Crystal & Symmetry & Case & Theory & Remark & Result \\
\hline
gaseous ClOF & - & name: fluorooxochlorine & binary-encounter-Bethe (BEB) theory on Hartree-Fock orbitals with an ωB97M-V threshold & not checked against measurements & σ$_{max}$ (total electron-impact ionization) 5.06 Å²; position of the maximum in the electron ionisation cross-section 101 eV \\
TiCp(NMe2)3 adsorbed on bare Cu(111) & - & molecular adsorbate, areal density 0.67 nm⁻² & r²SCAN+rVV10 & - & net charge of the adsorbed species by Bader partitioning 0.02 e; work function shift upon adsorption -0.88 eV \\
diamond cubic Si & Fd-3m & B on Si's site next to interstitial Mn, charge 0, spin 2, about Cs symmetry, nucleus: Si with 4 Si at 2.35 to 2.36 Å, 4.8 Å from the atom with the most spin, mean of 2 alike & DD-PBE0 on HSE06 geometries & the isotropic part lacks core polarization & A$_{iso}$(²⁹Si) -4.09 MHz; ²⁹Si dipolar hyperfine coupling T (A∥ = a$_{iso}$ + 2T) -0.87 MHz \\
dissociation of adsorbed CH$_{3}$CH$_{2}$CH$_{3}$ into adsorbed CH$_{3}$CH$_{2}$CH$_{2}$ and H on Co(0001) & - & - & rev-vdW-DF2 & - & C–H distance in the transition state, breaking bond 1.63 Å; ν$_{imag}$ of the transition state (magnitude, slab frozen) 872 cm-1; Q$_{ads}$^TS (Bader, net) -0.21 e; ZPE difference between transition state and initial state -0.16 eV \\
amorphous In-Zn-O with In:Zn = 1:2 & - & O atom (of a hydroxyl; neighbours In at 2.11 Å (which has 4 O), In at 2.18 Å (6 O); H at 0.992 Å; 0.99 Å from the defect) at an O vacancy holding two H (charge +2; as one H on metal and a hydroxyl; the missing O was bonded to 2 In and 2 Zn; nearest metals Zn at 1.9 Å, In at 2.0 Å, In at 2.3 Å, Zn at 3.0 Å and Zn at 3.5 Å) & r²SCAN ΔSCF & a learned potential made the glass; without the cell's charged background, about 0.2 eV higher per unit of positive charge & O 1s core-level binding energy shift relative to the O average in the defect-free film 1.11 eV \\
a-InGaZnO$_{4}$ (low density, 4.75 g/cc) & - & Zn atom (neighbours O at 1.92, 1.97 and 2.00 Å; H at 1.65 Å; nearest metal Zn at 2.78 Å; 1.65 Å from the defect) at an O vacancy holding two H (charge 0; as two H on metals; the missing O was bonded to 1 Ga and 2 Zn; nearest metals Ga at 1.8 Å, Zn at 2.0 Å, Zn at 2.8 Å, In at 2.9 Å and Ga at 3.7 Å) & DFT (r2SCAN) & such values missed their lab check; a learned potential made the glass & ⁶⁷Zn quadrupole coupling C_Q (eQV_zz/h) 20.5 MHz; η$_{Q}$ 0.61 \\
bare Mo(110) & - & ordered monolayer of the thiol C6H6S (R-SH → RS* + ½ H2, R = phenyl) & optB88-vdW on rev-vdW-DF2 geometries & this kind of calculation missed its lab check & grafting density giving the lowest per-molecule energy (of 3.58, 4.09 and 4.77) 3.58 molecules/nm² \\
Na–As pair (neutral atoms, isolated) & - & lowest electronic state found, unrestricted calculation & scalar-relativistic r²SCAN & - & ⟨S**2⟩ at r = 1.1 Å 0.00; ⟨S**2⟩ at r = 1.2 Å 0.00; ⟨S**2⟩ at r = 1.3 Å 0.00; ⟨S**2⟩ at r = 1.4 Å 0.00; ⟨S**2⟩ at r = 1.5 Å 0.00; ⟨S**2⟩ at r = 1.6 Å 2.01 \\
vacuum-separated HfO$_{2}$ (110) slab containing 8 cation layers and constructed from the monoclinic structure (space group P21/c) & - & double-sided NH$_{3}$ adsorption, 1 per side per 38 Å² cell & r²SCAN+rVV10 & not checked against measurements; sensitive to the arrangement of H & absolute difference in E$_{vac}$ between the top and bottom surfaces 0.00 eV; change in ionization potential relative to the bare film (from the bulk VBM, averaged over both surfaces) -1.33 eV \\
the aqueous cleavage of the Ge-S bond of Ge(OH)3-SGeH3 (a cluster model of sulfur-passivated germanium) by HF with H3O⁺ & - & 3 further explicit waters, etchant at 1 mol/L, its parts already together, associative path & ωB97M-V/SMD//B3LYP-D4 & this method missed its lab check; in ωB97M-V/SMD it lies below a neighboring minimum, so is no barrier from that side & Gibbs energy of activation for TS1 measured from the separated reactants (Ge-F formation and H transfer, 25 °C) 42.6 kJ mol⁻¹; G(TS3, Ge-S breaking) − ΣG(isolated reactants) at 25 °C 47.9 kJ mol⁻¹ \\
SeBr$_{3}$ → SeBr$_{2}$ + Br (gas phase) & - & - & r²SCAN-D4//ωB97X-D3(BJ) & not checked against measurements & 0 K bond dissociation energy 1.13 eV \\
P21/c HfO$_{2}$ co-doped with 12.5% Y and 6.25% Ge on the cation sublattice, charge-compensated by vacancies on 3.12% of O sites & - & zero external stress, random alloy modelled by one Hf$_{26}$Y$_{4}$Ge$_{2}$O$_{62}$ SQS & r²SCAN+rVV10 & - & effective coordination number of Y 6.3; average bond length l$_{av}$ of Y 2.249 Å; effective coordination number of Hf 6.5; average bond length l$_{av}$ of Hf 2.120 Å; effective coordination number of Ge 5.3; average bond length l$_{av}$ of Ge 1.893 Å \\
the gas-phase silylation Ni(tmeda)Cl2 + Si2H6 → Ni(tmeda)(SiH3)Cl + SiH3Cl & - & tmeda: tetramethylethylenediamine & r²SCAN-D4//ωB97X-D3(BJ) & not checked against measurements & Δ‡H at 298 K (triplet PES, referenced to separated reactants) 91.3 kJ mol⁻¹ \\
Rb–Lu pair (neutral atoms, isolated) & - & lowest-energy electronic solution found, head-on encounter, energy as E$_{CM}$ & scalar-relativistic LDA & not checked against measurements & distance of closest approach at 1 eV 2.457 Å; distance of closest approach at 3 eV 2.154 Å; distance of closest approach at 10 eV 1.806 Å; distance of closest approach at 30 eV 1.497 Å; distance of closest approach at 100 eV 1.182 Å; distance of closest approach at 300 eV 0.925 Å \\
Ga(CH$_{3}$)$_{3}$ + TiCl$_{4}$ → Ga(CH$_{3}$)$_{2}$Cl + Ti(CH$_{3}$)Cl$_{3}$ TS (ligand exchange, gas phase) & - & singlet PES, step 2/2 & ωB97X-D3(BJ) & - & absolute frequency of the imaginary mode 26 cm-1; total Hirshfeld charge of the reactant 1 fragment 0.21 e \\
α-cristobalite SiO$_{2}$(101) surface with 4.9 single silanols/nm² & - & etch step (*O)3SiBr + HCl(g) → (*O)3SiCl + HBr(g) (HCl replacing Br), 1.63 nm² surface cell & rev-vdW-DF2//r²SCAN+rVV10 & r2SCAN+rVV10 missed its lab check on barriers & activation energy E$_{a}$ with respect to the adsorbed reactant state 1.85 eV; ΔE‡ measured from the separated reactants 1.43 eV; reverse barrier from the adsorbed products 1.75 eV \\